Calculated properties

| Crystal | Method | Remark | Result |
|---|---|---|---|
| β′-NbRu(110) on TiO2(101) (I41/amd) | r²SCAN+rVV10 with HSE06 band edges | this method failed a lab check: a barrier's change between two metals on one substrate | n-type Schottky barrier height 0.207 eV; p-type Schottky barrier height 3.39 eV |
| hexagonal C(0001) on monoclinic Zn2V2O7(110) | r²SCAN+rVV10 with HSE06 band edges | this method failed a lab check: a barrier's change between two metals on one substrate | n-type Schottky barrier height 0.438 eV; p-type Schottky barrier height 3.01 eV |
| hexagonal Ru(10-10) on tetragonal SrHBr(001) | r²SCAN+rVV10 with HSE06 band edges | this method failed a lab check: a barrier's change between two metals on one substrate | n-type Schottky barrier height 1.82 eV; p-type Schottky barrier height 2.95 eV |
| Ag(111) on MgF2(100) (rutile structure) | r²SCAN+rVV10 with HSE06 band edges | - | n-type Schottky barrier height 2.51 eV |